Computed values

Formula & Symmetry & Theory & Remark & Energy of mixing ΔE$_{mix}$ (reference states: La$_{3}$Zn$_{2}$Sn$_{2}$ and La$_{3}$Cd$_{2}$Sn$_{2}$, both in space group Immm) [meV atom⁻¹] \\
\hline
La$_{3}$ZnCdSn$_{2}$ & Imm2, orthorhombic & AM05 & doubtful: the cell and its end members may not have kept one structure & 3.187 \\